DFT results

Formula; System; Theory; Remark; Result
pristine W(110); "reaction Si2Cl6 → Si2Cl5* + Cl* at a full inhibitor layer of butanethiol (bound by BuSH → C4H9* + S* + ½ H2; 2.7 per nm²), 1.48 nm² cell"; rev-vdW-DF2//r²SCAN+rVV10; "not checked against measurements; an unconfirmed saddle"; "transition-state level, with the zero of energy at the separated reactants 0.33 eV; activation barrier from the adsorbed state 0.94 eV; ETS(inhibited) − ETS(uninhibited), each at its best site 0.86 eV"
amorphous SiO2 with 4.1 OH/nm²; "reaction [C11H19O2]* + Mo(CO)6 → [C11H19O2]Mo(CO)5* + CO at a full inhibitor layer of 2,2,6,6-tetramethyl-3,5-heptanedione (enol) (bound by Hthd + OH* → C11H19O2* + H2O; 1.4 per nm²), 1.45 nm² cell"; r²SCAN+rVV10; "not checked against measurements; an unconfirmed saddle; one patch of a glass that a learned potential made; the reference layer relaxed to a lower form; the slab has a lower form"; "transition-state level, with the zero of energy at the separated reactants 1.49 eV; activation barrier from the adsorbed state 2.03 eV"
pristine Ru(0001); "reaction [C4H7O]* + Ru(EtCp)(dmpd) → dmpd* + [C4H7O]Ru(EtCp)* (Ru(EtCp)(dmpd) = (2,4-dimethylpentadienyl)(ethylcyclopentadienyl)ruthenium) at a full inhibitor layer of butanal (bound by butanal → C4H7O* + ½ H2; 3.8 per nm²), 1.57 nm² cell"; rev-vdW-DF2//r²SCAN+rVV10; "not checked against measurements; from a constrained structure, not a true saddle"; "transition-state level, with the zero of energy at the separated reactants 4.82 eV; activation barrier from the adsorbed state 5.43 eV"
amorphous Al2O3 with 7.2 OH/nm²; "reaction [C6H5N]H* + Mo(NMe2)4 → [C6H5N]Mo(NMe2)3* + HNMe2 (Mo(NMe2)4 = tetrakis(dimethylamido)molybdenum) at a full inhibitor layer of aniline (bound by aniline + OH* → C6H6N* + H2O; 4.5 per nm²), less one molecule per cell,, 1.11 nm² cell"; optB88-vdW//r²SCAN+rVV10; "not checked against measurements; an unconfirmed saddle; its electronic state is in doubt; one patch of a glass that a learned potential made; the slab has a lower form"; "transition-state level, with the zero of energy at the separated reactants 1.43 eV; activation barrier from the adsorbed state 2.37 eV"
amorphous Si3N4 with 4.3 NH2 and 4.3 NH per nm²; "reaction Mo(CO)6 → MoC6O6(NH2)* (in which the surface's Si-N bond parts, with what it took from the surface in brackets) at a full inhibitor layer of butanoic acid (bound by nPrCOOH + NH2* → C4H7O2* + NH3; 4.3 per nm²), 1.16 nm² cell"; r²SCAN+rVV10; "not checked against measurements; an unconfirmed saddle; its edge-sharing tetrahedra may be unusually reactive; one patch of a glass that a learned potential made; the slab has a lower form"; "transition-state level, with the zero of energy at the separated reactants 1.77 eV; activation barrier from the adsorbed state 2.28 eV; ETS(inhibited) − ETS(uninhibited), each at its best site 0.77 eV"
amorphous HfO2 with 6.7 OH/nm²; "reaction MoO2Cl2 → MoO2Cl* + Cl* at a full inhibitor layer of butanethiol (bound by BuSH + OH* → C4H9S* + H2O; 3.3 per nm²), less one molecule per cell,, 1.19 nm² cell"; optB88-vdW//r²SCAN+rVV10; "not checked against measurements; from a constrained structure, not a true saddle; one patch of a glass that a learned potential made"; "transition-state level, with the zero of energy at the separated reactants -1.03 eV; activation barrier from the adsorbed state 0.17 eV; ETS(inhibited) − ETS(uninhibited), each at its best site 0.49 eV"
TiN(100) (clean surface); "reaction Ru(EtCp)2 → C14H17Ru* + H* (by C-H scission, on the surface's metal atoms; Ru(EtCp)2 = bis(ethylcyclopentadienyl)ruthenium) at a full inhibitor layer of hexamethyldisilazane (bound by SiMe3(NHSiMe3) → Si2C6H18N* + ½ H2; 1.7 per nm²), 1.78 nm² cell"; optB88-vdW//r²SCAN+rVV10; "not checked against measurements; its electronic state is in doubt"; "transition-state level, with the zero of energy at the separated reactants 1.24 eV; activation barrier from the adsorbed state 2.49 eV; ETS(inhibited) − ETS(uninhibited), each at its best site 1.03 eV; reaction energy before product desorption, relative to the separated reactants 0.60 eV"
OH-covered Cu2O(100) (5.6 bridging OH per nm²), a model for native Cu oxide; "reaction Hf(NMe2)4 → Hf(NMe2)3* + NMe2* (Hf(NMe2)4 = tetrakis(dimethylamido)hafnium) at a full inhibitor layer of bis(dimethylamino)dimethylsilane (bound by SiMe2(NMe2)2 + H* → SiC4H12N* + C2H7N; 1.4 per nm²), less one molecule per cell,, 1.43 nm² cell"; rev-vdW-DF2//r²SCAN+rVV10; "not checked against measurements; from a constrained structure, not a true saddle"; "transition-state level, with the zero of energy at the separated reactants -0.58 eV; activation barrier from the adsorbed state 0.63 eV"
a-MgAl2O4; reaction Mg-O + H2O → Mg-OH + H-O of one molecule with one Mg-O bond, lowest found in a search over such bonds; r²SCAN+rVV10; "barely checked against measurements; a learned potential made the glass; probably about 0.2 eV too low, to judge by coupled cluster on molecules; the search is unsure in glasses with a metal; the molecule may have easier ways to react"; E(TS) − E(free molecule) − E(empty glass) -0.33 eV